Simulation summary

BaRh2GeAs [I4mm], (001)-plane biaxial strain: +3%
functional: DFT (PBEsol)
lowest Γ-point phonon frequency excluding acoustic modes (imaginary reported as negative): 81.95 1/cm

Si2GeSn [Fmm2], at 2 GPa
functional: r2SCAN meta-GGA
atomic volume: 24.7 Å3/atom

Ca3Sn2PbTe6 [C2/m]
functional: r²SCAN+SOC
remark: doubtful: the gap is so narrow that the bands may be crossed or inverted
computed smallest direct gap: 0.120 eV

V2Fe [P-3m1], under 2.5 GPa
functional: DFT (PBEsol)
lowest Γ-point phonon frequency excluding acoustic modes (imaginary reported as negative): 244.3 1/cm

orthorhombic barium germanate
functional: DFT (PBEsol)
largest normal-mode wavenumber at the simulation cell's Brillouin-zone center: 776.9 1/cm

Cd4SrO5 [I4/m]
functional: WC
elastic stiffness constant C13: 88.47 GPa
elastic stiffness constant C33: 220.8 GPa
elastic stiffness constant C44: 49.82 GPa
Voigt-Reuss-Hill Poisson ratio ν_VRH: 0.316
vL (polycrystal): 5.361 km s⁻¹
polycrystalline transverse sound velocity: 2.783 km s⁻¹

Pd4Si3Ge [Pm]
functional: r2SCAN meta-GGA
lowest Γ-point phonon frequency excluding acoustic modes (imaginary reported as negative): 87.75 1/cm

K2HgSe [Fm-3m]
functional: SevenNet-0 (machine-learned potential)
shear modulus (VRH average): 5.76 GPa
isotropic Young's modulus in the Voigt–Reuss–Hill (VRH) scheme: 15.73 GPa
elastic stiffness constant C11: 25.18 GPa
elastic stiffness constant C12: 16.64 GPa
elastic stiffness constant C44: 7.04 GPa
Voigt-Reuss-Hill Poisson ratio ν_VRH: 0.365

Zn2SnGe2O8 [C2/m]
functional: DFT (PBEsol)
average electron effective mass: 0.24 m_e

TiAg2Al3 [Pm], same cell size and shape as TiCu2Al3
functional: r²SCAN+SOC
DOS near EF (about ±0.2 eV): 0.322 states/eV per atom

TaPtAl [Imma]
functional: EAM (force field)
lowest Γ-point phonon frequency excluding acoustic modes (imaginary reported as negative): -53.04 1/cm

In4GaAsBi4 [Imm2]
functional: r2SCAN meta-GGA
DOS near EF (about ±0.2 eV): 0.054 states/eV per atom

HfNiGe2 [P4/nmm]
functional: DFT (PBEsol)
elastic stiffness constant C33: 201.1 GPa
elastic stiffness constant C44: 97.83 GPa
Voigt-Reuss-Hill Poisson ratio ν_VRH: 0.268
vL (polycrystal): 4.836 km s⁻¹
polycrystalline transverse sound velocity: 2.722 km s⁻¹
elastic Debye temperature θD: 361.7 K

K2LiYI6 [R3]
functional: DD-RSH-CAM
computed smallest direct gap: 5.654 eV

Rb2ZnF6 [Fm-3m], same cell size and shape as Rb2HgF6
functional: r2SCAN meta-GGA
lowest Γ-point phonon frequency excluding acoustic modes (imaginary reported as negative): 74.64 1/cm

Rb2AuI [Cmcm]
functional: r2SCAN meta-GGA
enthalpy of formation: -1.06 eV atom⁻¹

RbGeSbBr6 [P312], uniaxial strain ε = -1% along [0001]
functional: r²SCAN+D3(BJ)-ATM
computed smallest direct gap: 2.983 eV

CaCuAl [P4/nmm], same cell size and shape as CaPtAl
functional: r2SCAN meta-GGA
ab-plane electron-phonon resistivity at 300 K: 9.538 micro-ohm cm
c-axis electron-phonon resistivity at 300 K: 46.03 micro-ohm cm
electron-phonon coupling strength λ: 0.347
electron mean free path at 300 K: 9.708 nm

NbV2Zn3 [C2/m]
functional: r2SCAN meta-GGA
D_calc: 7.623 g/cm³
mean NN distance: 2.635 Å
lattice parameter a: 8.812 Å
b-axis length: 3.769 Å
unit-cell parameter c: 5.496 Å
lattice parameter β (conventional cell): 111.1 deg

Y3Ru2Au [P4/mmm], uniaxial strain ε = +3% along [100]
functional: DFT-LDA
DOS near EF (about ±0.2 eV): 0.544 states/eV per atom
longitudinal stress in uniaxial tension (+) or compression (−): 3.621 GPa

SrMgIn2Al [I-4m2]
functional: r2SCAN meta-GGA
DOS near EF (about ±0.2 eV): 0.241 states/eV per atom
unscreened plasma energy averaged over polarisation directions: 4.226 eV
ħω_p,ab: 4.797 eV
ħω_p,c: 2.751 eV
⟨ρλ⟩ (orientational average): 25.30 10⁻¹⁶ Ω m²
resistivity–mean free path product in the basal plane: 19.81 10⁻¹⁶ Ω m²

tetragonal zircon BiVO4 [I41/amd]
functional: WC
computed smallest direct gap: 2.499 eV

GaAlN2 [R-3m], under 3 GPa
functional: r2SCAN meta-GGA
dilatation ΔV/V: -1.117 %

Pd2AgZn [P-1]
functional: HSE06 hybrid DFT
computed band gap: 0.00 eV

In2SnI4 [C2/m], under 1 GPa
functional: DFT (PBEsol)
atomic volume: 35.6 Å3/atom

BaSnO3 (barium stannate) [Pnma]
functional: DFT (PBEsol)
mean clamped-ion dielectric constant: 3.779
orientationally averaged refractive index in the long-wavelength limit: 1.944
experimental value: BaSnO3 (Pm-3m): refractive index 2.35 (single crystal, at 355 nm, melt-grown, ellipsometry); BaSnO3 (cubic perovskite, Pm-3m): electronic permittivity 3.3 (single crystal)

Rh3NiGa2 [P-3m1], +1.5% shear strain between [0001] and [11-20]
functional: PBEsol+DMFT
computed band gap: 0.00 eV

La2Cu4Zn3Hg [C222]
functional: PET-OMat-S (machine-learned potential)
shear modulus (VRH average): 16.00 GPa
isotropic Young's modulus in the Voigt–Reuss–Hill (VRH) scheme: 44.73 GPa
largest normal-mode wavenumber at the simulation cell's Brillouin-zone center: 203.1 1/cm
E_mix (ref. LaCu2Zn2 and LaCu2Hg2, both I4/mmm): 2.626 meV/atom
Voigt-Reuss-Hill Poisson ratio ν_VRH: 0.398
vL (polycrystal): 3.435 km s⁻¹

K2Ba2BiSb [P-4m2], (100)-plane biaxial strain: -2.25%
functional: r2SCAN meta-GGA
atomic volume: 46.6 Å3/atom

K2ThSnSeS3 [Pm]
functional: LAK
remark: doubtful: it includes the strain energy of another functional's geometry
enthalpy of formation: -1.59 eV atom⁻¹

Cr3N2 [R-3m]
functional: LDA (VWN)
DOS near EF (about ±0.2 eV): 0.763 states/eV per atom

LaSeO3H [P2_1/m], same cell size and shape as LaSeO3F
functional: DFT (PBEsol)
lowest Γ-point phonon frequency excluding acoustic modes (imaginary reported as negative): 37.99 1/cm